First-principles data

1. alpha-quartz silica, palladium substitutional on silicon, lowest-energy configuration for each charge state: HSEsol (remark: not checked against measurements) relaxation volume in charge state +1 with the Fermi level at the valence band maximum -4.1 Å^3, defect relaxation volume in charge state +1 at E$_F$ = E$_{CBM}$ 12.6 Å^3
2. 4H-silicon carbide (P6$_3$mc, hexagonal), interstitial iron, most stable configuration on the diffusion path: HSE (remark: a rival form or path lies close; not checked against measurements) relaxation volume ΔV$_{rel}$ of the 0 charge state 9.7 Å^3